Calculated properties

Formula; Space group; Method; E_form [eV atom⁻¹]
zinc tin antimonide (ZnSnSb2); I-42d, #122; r2SCAN meta-GGA; -0.11